First-principles data

Calculations on the 24 Zn atoms in low-density a-InGaZnO<sub>4</sub> (ρ = 5.53 g/cm³) (quenched sample no. 4, free of defects) with LAK on r2SCAN geometries (remark: such values missed their lab check; a learned potential made the glass) yield a mean absolute ⁶⁷Zn NQCC (C_Q) over all Zn nuclei of 23.6 MHz and a mean absolute value of C_Q (e²qQ/h) for ⁶⁷Zn in the 22 ZnO4 polyhedra of 24.2 MHz.